DFT results

Formula, Space group, Case, Functional, Result
K2ZrB2O6, R-3m, O self-interstitial, r2SCAN with HSE06 band edges, unpaired-spin count for q = +1 1; unpaired-spin count for q = 0 0.00; unpaired-spin count for q = -2 0.00
Ba2BN2F, Pnma, "Ba monovacancy, direct coordinates 0.18 0.25 0.51, Wyckoff symbol 4c", DD-RSH-CAM, (2+/+) charge transition level above the VBM 0.03 eV; (2+/+) charge transition level below the CBM 4.81 eV; (+/-) charge transition level above the VBM 1.20 eV; (+/-) charge transition level below the CBM 3.64 eV; (-/2-) charge transition level above the VBM 1.53 eV; (-/2-) charge transition level below the CBM 3.30 eV